Simulation summary

| compound | symmetry | system | theory | energy relative to the unstrained cell [meV/atom] | uniaxial stress, positive in tension [GPa] |
|---|---|---|---|---|---|
| Mn2NiO3 (manganese nickel oxide) | P-3m1 | -2.4% uniaxial strain along [0001] | CHGNet 0.3.0 (machine-learned potential) | 1.926 | -2.387 |